self-trapped holes (a peroxide at charge +2) in amorphous InGaZnO4 of low density (4.75 g/cm³), on atoms within a few Å of an O site at the top of the valence band, originally bonded to Zn at 1.92 Å, Zn at 1.94 Å, In at 2.12 Å / r2SCAN meta-GGA (remark: a learned potential made the glass; not checked against measurements, and a related check on crystals missed; one site in one model; includes a lasting rearrangement of the glass; the holes would rather be in the valence band) / (2+/0) level's depth below the conduction band minimum: 1.62 eV / (2+/0) level relative to the valence band maximum: -0.17 eV